Computed values

When Mg5BeSSe5 (space group R3, #146) is calculated with PBEsol, the static k value is 7.6.

When Sc4Bi3Se (space group Cmmm, #65) is calculated with PET-OMAD-S (machine-learned potential), the lowest zone-center optical phonon frequency (negative if imaginary) is 34.09 cm^-1.